First-principles data

| Compound | Symmetry | System | Functional | Average distance between the defect N atom and 2 neighboring O atoms [Å] | Total spin moment m_spin [μB] |
|---|---|---|---|---|---|
| HZO | Pc | N-for-O substitution adjacent to a Sc-for-Hf substitution (N_O–Sc_Hf), C1-symmetry defect of charge +3 at a 3-fold coordinated oxygen site, polar orthorhombic structure with alternating (001) layers of hafnium and zirconium | r²SCAN | 1.360 | 1 |